First-principles data

crystal  case  theory  remark  result
a-In–Ga–Zn–O with cation ratio In:Ga:Zn = 1:3:6  metal with a share of the trapped electrons at an O vacancy holding one H (charge -1; with two electrons trapped on metals)  DFT (r2SCAN)  such values missed their lab check; a learned potential made the glass; some sites may ionize in a larger cell; some sites aren't minima in HSE06; some sites include a lasting rearrangement of the glass; most sites are probably less stable than at charge +1  mean absolute ⁷¹Ga quadrupolar coupling constant C_Q over 23 sites where that atom is Ga 19.7 MHz; ⁷¹Ga nuclear quadrupole coupling constant C_Q (smallest absolute value, 23 sites with Ga in that position) 7.5 MHz; maximum magnitude of C_Q(⁷¹Ga) over 23 such Ga sites 30.1 MHz; site-to-site variation (1σ) in the magnitude of the ⁷¹Ga nuclear quadrupole coupling constant C_Q among 23 gallium sites 5.8 MHz
hydroxylated α-Al₂O₃(0001) with a bridging OH density of 15.3 nm⁻²  band of the antisymmetric Hf-O stretch of OH bonded to Hf (the lower in wavenumber of 2 such; one mode per cell) at the reacting site before the step O-H* + O-Hf(OH)3* → (O)2Hf(OH)2* + H2O (earlier: HfCl4 binds at O-H and loses Cl as HCl, then H2O replaces the grafted group's Cl with OH, releasing HCl (three times)), 1.4 nm² cell  DFT-PBEsol  such values missed their lab check in r2SCAN+rVV10; less sure, as it couples to atoms that were held  harmonic frequency 527 cm-1
K/Ta co-substituted Sr₅Ti₄O₁₃ (Ruddlesden-Popper phase, 2 K replacing Sr and 2 Ta replacing Ti in 2 f.u.)  lowest arrangement found, stress-free, space group C2  DD-PBE0 on r²SCAN+rVV10 geometries  not checked against measurements  calculated E_gap 3.73 eV
glassy In₂O₃  O atom (bonded to 4 In at 2.15 to 2.33 Å), defect-free, quenched sample 5  r²SCAN with semicore states  such values missed their lab check; a learned potential made the glass  ¹⁷O quadrupolar coupling constant C_Q -2.00 MHz
non-crystalline Ga-Zn oxide of metal composition Ga:Zn = 1:5  Zn atom (bonded to 5 O at 1.85 to 2.32 Å), defect-free, quenched sample 3  r²SCAN with semicore states  such values missed their lab check; a learned potential made the glass  ⁶⁷Zn quadrupole coupling C_Q (eQV_zz/h) -34.3 MHz
a-In–Ga–Zn–O with cation ratio In:Ga:Zn = 2:3:1  O atom (bonded to 1 Ga and 2 Zn at 1.82 to 1.98 Å), defect-free, quenched sample 5  LAK on r²SCAN geometries  such values missed their lab check; a learned potential made the glass  ¹⁷O quadrupolar coupling constant C_Q 5.03 MHz
h-boron nitride  N-site O next to N-site C, at the measured lattice, charge +1, spin 1/2, about Cs symmetry, nucleus: B with 1 N at 1.40 Å, 1 C at 1.49 Å and 1 O at 1.49 Å, 1.49 Å from the atom with the most spin  r²SCAN on HSE06 geometries  -  ¹¹B quadrupolar coupling constant CQ -4.02 MHz; site spin magnetisation (Voronoi-cell integration) 0.051 electrons
Si3Ge (P-4m2) with Zn on 6.25% of the Ge sites (7.5×10²⁰ cm⁻³)  ordered alloy, periodic array of neutral dopants, at the undoped r2SCAN lattice, no spin-orbit coupling  HSE06 on r²SCAN geometries  not checked against measurements  VBM energy of the doped crystal relative to the pristine VBM, after alignment at the host cores 0.327 eV; retained spectral weight at the valence band maximum (VBM) 83 %; projection of the VBM state onto Zn 6.8 %; doping-induced conduction band edge shift (aligned at the host cores) 0.100 eV; remaining spectral weight at the bottom of the conduction band 96 %; proportion of the CBM wavefunction residing on Zn 1.7 %